HSE06-D3(BJ)//r2SCAN+rVV10 gives the reaction Zn* + 2 F* + 2 Sn(acac)2(g) → Zn vacancy + Zn(acac)2(g) + 2 SnF(acac)(g) at a top Zn atom (originally bonded to 4 F and 1 O) on fluorinated wurtzite ZnO(10-10), with 11.9 F per nm² (1.34 nm² cell) (remark: r2SCAN+rVV10 missed its lab check on which materials etch; the surface is metastable, as it has a lower form) a ΔE<sub>overall</sub> per atom removed of 1.04 eV. HSE06-D3(BJ)//r2SCAN+rVV10 predicts that the reaction Ga* + 3 F* + 2 Al(CH3)3(g) → Ga vacancy + GaF(CH3)2(g) + 2 AlF(CH3)2(g) at a top Ga atom (originally bonded to 6 F) on sixfold-coordinated site on GaF<sub>3</sub>(01-12) (2.01 nm² slab cell) (remark: r2SCAN+rVV10 missed its lab check on which materials etch) has a ΔE<sub>overall</sub> per atom removed of 1.45 eV. r2SCAN+rVV10 predicts that the reaction Ni* + 2 CH3OH(g) → Ni vacancy holding 2 H + Ni(OCH3)2(g) at a top Ni atom (originally bonded to 5 O) on bare NiO(100) (1.38 nm² cell) (remark: this method missed its lab check on which materials etch) has a ΔE<sub>overall</sub> per atom removed of 2.09 eV. ωB97M-V//r2SCAN+rVV10 predicts that the etch reaction LaF3(s) + 2 C2H6(g) → LaF(C2H5)2(g) + 2 HF(g) of bulk LaF3 (P-3c1) (remark: only r2SCAN+rVV10 has a lab check's verdict) has a ΔE<sub>overall</sub> per atom removed of 10.31 eV. r2SCAN+rVV10 predicts that the reaction Hf* + 4 F* + 3 Al(CH3)3(g) → HfF(CH3)3(g) + 3 AlF(CH3)2(g) at the added Hf atom (originally bonded to 6 F) on HfF4(100) with one added HfF4 unit (1.52 nm² cell) (remark: this method missed its lab check on which materials etch) has a ΔE<sub>overall</sub> per atom removed of 2.84 eV. ωB97M-V//r2SCAN+rVV10 gives the etch reaction MgF2(s) + TMEDA(g) → MgF2(TMEDA)(g) (TMEDA = tetramethylethylenediamine) of bulk MgF2 (P42/mnm) (remark: only r2SCAN+rVV10 has a lab check's verdict) a ΔE<sub>overall</sub> per atom removed of 1.94 eV. ωB97M-V//r2SCAN+rVV10 gives the etch reaction LiF(s) + pyridine(g) → LiF(py)(g) (py = pyridine) of solid LiF (Fm-3m) (remark: only r2SCAN+rVV10 has a lab check's verdict) a ΔE<sub>overall</sub> per atom removed of 1.97 eV. ωB97M-V//r2SCAN+rVV10 predicts that the reaction Hf* + 4 F* + H(Me2amd)(g) → Hf vacancy + HfF3(Me2amd)(g) + HF(g) (Me2amd = N,N'-dimethylacetamidinate) at a top Hf atom (originally bonded to 6 F) on amorphous-state HfF<sub>4</sub> (1.39 nm² slab cell) (remark: r2SCAN+rVV10 missed its lab check on which materials etch; one site of one small amorphous model) has a ΔE<sub>overall</sub> per atom removed of 3.20 eV.